Calculated properties

According to a collision-limit estimate on ωB97M(2)//PBE0-D3(BJ), the gas-phase reaction Ta(O)Me3 → Ta(O)Me2 + Me (remark: not checked against measurements) has a log10 k_∞ (s⁻¹), upper bound, 200 °C of -19.5, a log10 k_∞ (s⁻¹), upper bound, 300 °C of -12.9 and a log10 k_∞ (s⁻¹), upper bound, 400 °C of -8.2.